First-principles data

[PET-OMat-S (machine-learned potential)] monoclinic Al6NiCuRh4 (C2/m): polycrystalline transverse sound velocity = 3.038 km/s, Debye temperature from elastic constants = 427.6 K
[rigid-ion Morse (force field)] monoclinic ZnMgGeSi2O8 (Cm): polycrystalline transverse sound velocity = 4.436 km/s, Debye temperature from elastic constants = 672.6 K
[MACE-MPA-0 (machine-learned potential)] monoclinic Bi3RuMnP (Pm) (remark: not the ground state): polycrystalline transverse sound velocity = 1.548 km/s, Debye temperature from elastic constants = 181.2 K
[HISS] triclinic Zn2SiGeP3Sb (P1): polycrystalline transverse sound velocity = 3.497 km/s, Debye temperature from elastic constants = 417.4 K
[Stillinger-Weber (force field)] orthorhombic HgZn5Cd2S2Te6 (Amm2): polycrystalline transverse sound velocity = 2.000 km/s, Debye temperature from elastic constants = 219.7 K
[SevenNet-l3i5 (machine-learned potential)] monoclinic Mo2Nb4ZrHfB8 (P2/m): polycrystalline transverse sound velocity = 3.811 km/s, Debye temperature from elastic constants = 542.8 K
[r2SCAN] monoclinic TaCu2LiSe2S2 (P2): polycrystalline transverse sound velocity = 1.752 km/s, Debye temperature from elastic constants = 200.7 K
[PET-OMat-S (machine-learned potential)] tetragonal PtNiCo12Rh2 (I4/mmm): polycrystalline transverse sound velocity = 2.919 km/s, Debye temperature from elastic constants = 425.1 K
[Stillinger-Weber (force field)] Cd2Hg2Zn4Se5S3 (Pm): polycrystalline transverse sound velocity = 2.227 km/s, Debye temperature from elastic constants = 256.7 K
[PBEsol] orthorhombic PdTa3 (Cmmm): polycrystalline transverse sound velocity = 2.034 km/s, Debye temperature from elastic constants = 266.3 K
[PBEsol] tetragonal MnMgSi (P4/nmm): polycrystalline transverse sound velocity = 3.707 km/s, Debye temperature from elastic constants = 496.9 K
[MACE-MPA-0 (machine-learned potential)] Y4InGa3Al8 (I4/mmm): polycrystalline transverse sound velocity = 3.221 km/s, Debye temperature from elastic constants = 391.0 K
[PBEsol] Ba4Te3Se (Im-3m): polycrystalline transverse sound velocity = 1.767 km/s, Debye temperature from elastic constants = 179.9 K
[PBEsol] orthorhombic ZnCaBaP2 (Cmc2_1): polycrystalline transverse sound velocity = 2.812 km/s, Debye temperature from elastic constants = 322.0 K
[r2SCAN] monoclinic Lu2YFr3S6 (C2/m): polycrystalline transverse sound velocity = 2.151 km/s, Debye temperature from elastic constants = 231.1 K
[EAM (force field)] tetragonal Pt6Fe4WMo (I4/mmm): polycrystalline transverse sound velocity = 1.727 km/s, Debye temperature from elastic constants = 241.4 K